Calculated properties

Task: estimate the PBEsol result for Si: silicon with 1 P and 2 Sb added, and 4 Si removed, in charge state +2, structure 98b0c7.
Answer: energy referenced to the starting point -0.33 eV